According to SevenNet-l3i5 (machine-learned potential), O replacing F (site 1 of 2) in a sheet of palladium tantalum fluoride (PdTaF6) (site fraction 1/24) has a substitution energy of 0.90 eV.
At the HSE06 level, a neutral Y monovacancy (next to 1 Bi, 7 Mg and 6 Y) in orthorhombic Mg5Y6Bi intermetallic [Immm, orthorhombic] (24 atoms/cell) shows a DOS near EF (about ±0.4 eV) of 0.703 states/eV per atom.
At the SOGGA level, YbNi4B [P6/mmm] shows a DOS near EF (about ±0.4 eV) of 0.848 states/eV per atom.
According to LDA, a sheet of Sn2PtSe6 [R-3] (1 layer) has an electron effective mass of 0.58 m_e.
According to r²SCAN+D3(BJ)-ATM, triclinic Zr4I4BrCl3 [P1, triclinic] has a calculated band gap of 0.40 eV.
At the r2SCAN level, Nb substituting for Ta in Ta4FeP [P4/mcc] (1 in 16) shows a substitution energy of 0.03 eV.
According to r2SCAN, a neutral H interstitial defect in trigonal gallium aluminum phosphide (GaAlP2) [P3m1, trigonal] (supercell size: 36 atoms, reference: pure elements) has a formation energy E_f of 2.07 eV.
At the PBEsol level, a neutral Zr-on-Cr antisite in Zr2Ti2CrN5 [R3m] (40-atom cell) shows a DOS near EF (about ±0.4 eV) of 0.366 states/eV per atom, a spin polarization near EF of -3.05 % and a maximum spin magnetic moment on a single atom of 1.850 Bohr magnetons.
According to r2SCAN, a thin film exposing the (110) face of Ta8Rh intermetallic (around 14 Å in thickness) has a workfunction of 4.87 eV.
At the r²SCAN+D3(BJ) level, Sb replacing Te (site 4 of 5) in monoclinic HfSeTe [Cm, monoclinic] (site fraction 1/10) shows a DOS near EF (about ±0.4 eV) of 0.172 states/eV per atom.
According to HISS, a neutral Sn monovacancy (site 2 of 3) in tetragonal Sr2InRh3Sn4 intermetallic [P-4m2, tetragonal] (30 atoms/cell) has a DOS near EF (about ±0.4 eV) of 0.450 states/eV per atom.
At the LDA level, monoclinic Sc4Rh8Zn2InGe [C2/m, monoclinic] (remark: doubtful: it includes the strain energy of another functional's geometry) shows a ΔEf of -0.86 eV atom⁻¹.
At the HSE06 level, a (1 1 0) slab of monoclinic zirconium carbide (Zr6C5) [C2/m, monoclinic] (9.5-Å-thick slab) shows a calculated band gap of 0.00 eV.
At the PBEsol level, orthorhombic cobalt gallium germanide (Co6Ga5Ge) [Cmmm, orthorhombic] shows a lowest optical phonon frequency at Γ (imaginary shown as negative) of 104.2 cm^-1.
At the r2SCAN level, orthorhombic KRb3Cd2Cl4Br4 [Amm2, orthorhombic] shows a ΔEf of -1.80 eV atom⁻¹.
According to HSE06, a neutral In monovacancy in orthorhombic In2Ga2PAs3 [Fmm2, orthorhombic] (supercell size: 32 atoms, reference: pure elements) (remark: doubtful: it includes the strain energy of another functional's geometry) has a formation energy E_f of 4.24 eV.
According to PBEsol, MgY2Sc [P4mm] has a DOS near EF (about ±0.2 eV) of 1.460 states/eV per atom and a ⟨vF⟩ of 2.120 10⁵ m/s.
According to HSE06, a neutral S monovacancy in orthorhombic CdHg3S2Te2 [Amm2, orthorhombic] (supercell size: 32 atoms, reference: pure elements) (remark: doubtful: it includes the strain energy of another functional's geometry) has a formation energy E_f of 1.02 eV.
According to r2SCAN, hexagonal magnesium rhodium silicide (MgRh6Si4) [P-6m2, hexagonal] has a DOS near EF (about ±0.4 eV) of 0.363 states/eV per atom.
At the r2SCAN level, Al substituting for Pb in beta-PbO2 [P42/mnm] (1 in 8) shows a substitution energy of -3.25 eV.
According to rev-vdW-DF2, a thin film exposing the (001) face of Ir2Ni intermetallic (approximately 12 Å thick, {110} in cubic notation, with palladium replacing the outermost iridium) has a workfunction of 4.30 eV.
At the AM05 level, a (1 0 0) slab of tetragonal yttrium iron silicide (YFeSi) [P4/nmm, tetragonal] (6.0-Å-thick slab) shows a workfunction of 2.83 eV.
At the r2SCAN level, Ga substituting for Zn in Ca2Cu4ZnGe3 [P-4m2] (1 in 4) shows a lattice parameter a of 4.101 Å, a c-axis lattice parameter of 10.16 Å, an average nearest-neighbor distance at the 4-coordinate dopant site of 2.443 Å and a volume change per atom of 0.111 %.
At the r2SCAN level, a neutral P monovacancy in hexagonal Hf4GePN2 [P-6m2, hexagonal] (32 atoms/cell) shows a mean outward relaxation of the nearest neighbours around the defect of 0.006 Å and a maximum change in position of a host atom of 0.045 Å.
According to LDA, a (001) film of RbNaMgO2 (about 9 Å thick (on the ordered crystal's own axes)) has an E_vac − E_VBM of 3.72 eV.
According to PBEsol, a (11-20) slab of rhombohedral Mg2YPd4Al intermetallic [R-3m, rhombohedral] (11.3-Å-thick slab) has a DOS near EF (about ±0.2 eV) of 0.477 states/eV per atom.
At the r2SCAN level, the (100) surface of MgNiIn [Pnma] (8.5 Å film) shows a specific surface energy of 1.21 J/m².
At the revTPSS level, a neutral C antisite on the Mo site in rhombohedral MoSiC2 [R3m, rhombohedral] (28 atoms/cell) (remark: doubtful: the average over energy may be far from the value at the Fermi level itself, and can even change the other way) shows a DOS near EF (about ±0.4 eV) of 0.417 states/eV per atom.
According to LDA, a neutral N monovacancy (site 1 of 2) in hexagonal zirconium indium nitride (Zr4InN3) [P63/mmc, hexagonal] (48 atoms/cell) has a DOS near EF (about ±0.4 eV) of 0.334 states/eV per atom.
According to PBEsol+DMFT, rhombohedral ruthenium telluride (Ru2Te3) [R-3, rhombohedral] has a calculated band gap of 0.00 eV.
According to PBEsol, orthorhombic zirconium chromium molybdenum phosphide (ZrCrMo5P4) [Amm2, orthorhombic] has a theoretical density of 7.866 g/cm^3, a mean nearest-neighbor separation of 2.442 Å, a lattice parameter a of 3.259 Å, a unit cell dimension b of 7.398 Å, a c-axis lattice parameter of 13.08 Å and a mean nearest-neighbour (NN) distance of chromium for a coordination number of 4 of 2.394 Å.
According to PBEsol, a (10-10) slab of trigonal Co2AuCuSn4 intermetallic [P-3m1, trigonal] (10.5-Å-thick slab) has a specific surface energy of 1.17 J/m².